- 4H-carborundum, tungsten-on-carbon substitution (W_C), 4H, W on the C(h) site, off-center (interstitial–vacancy-like), q = +3, 1 unpaired electron, 1×10²⁰ cm⁻³, no free-carrier scattering, direction-averaged: r2SCAN + T-matrix and Boltzmann transport (remark: this method missed its lab check on dopants that give free carriers; the defect's scattering is probably a little low; leaves out scattering by the defect's spin or reorientation) lattice thermal conductivity at 300 K with defect scattering from force-constant changes only 151 W/m·K
- beta-trisilicon tetranitride (P6₃/m), zinc-on-silicon substitution (Zn_Si), defect conc. 1E20/cm³, zero charge, 2 unpaired e⁻, directional avg.: PBEsol (partly with r2SCAN force constants) + T-matrix and Boltzmann transport (remark: the same calculation in r2SCAN missed its lab check; leaves out scattering by the defect's spin or reorientation; may not be converged in the phonon mesh; this method makes the pure crystal's conductivity far too high; the force constants are rough; sensitive to a small gap between the defect's levels) LTC at 300 K with a 20 nm boundary MFP 14.3 W/m·K, LTC at 300 K with a 100 nm boundary MFP 23.4 W/m·K, LTC at 300 K with a 1000 nm boundary MFP 35.2 W/m·K
- ZnInGaO4 (R3m), Gd on Zn's site, ordered model, charge +1, no free-carrier scattering, 1e20 defects/cm³, averaged over directions: r2SCAN + T-matrix and Boltzmann transport (remark: this method missed its lab check on dopants that give free carriers; the real, disordered material conducts heat much less well) κ_L (300 K, defect mass perturbation only) 19.7 W/m·K